Calculated properties

With LDA on r2SCAN+rVV10 geometries, we obtain for a vacuum-separated ZrO2 (111) slab containing 5 cation planes and constructed from the non-centrosymmetric orthorhombic structure (space group Pca2_1) (polar axis c, 1×2 cell, with 1 × (F⁻ added on the positive face and O replaced by F on the negative face) per 92 Å² cell) (remark: not checked against measurements) an energy of the crystal that it was cut from relative to the bulk monoclinic (P21/c) phase of 40.1 meV per cation and a vacuum level at the polarization's positive face minus that at its negative face of -0.49 eV.
Calculations on a free-standing (101) film of 5 cation layers cut from tetragonal (P42/nmc) HfO2 (indexed on a 3.6 × 3.6 × 5.2 Å cell, with 3 NH3 taken up on each face per 45 Å² cell) with one-shot HSE06 on r2SCAN+rVV10 orbitals and geometries (remark: not checked against measurements) yield an energy of the crystal that it was cut from relative to the bulk monoclinic (P21/c) phase of 155.5 meV per cation.
With PBEsol on r2SCAN+rVV10 geometries, we obtain for a freestanding (101)-oriented tetragonal Hf0.5Zr0.5O2 (P42/nmc) thin film with a thickness of 5 cation layers (indexed on a 3.6 × 3.6 × 5.2 Å cell, Hf and Zr in alternate planes, with 4 × (O added as a peroxide) on each face per 45 Å² cell) (remark: not checked against measurements) an energy of the crystal that it was cut from relative to the bulk monoclinic (P21/c) phase of 106.6 meV per cation.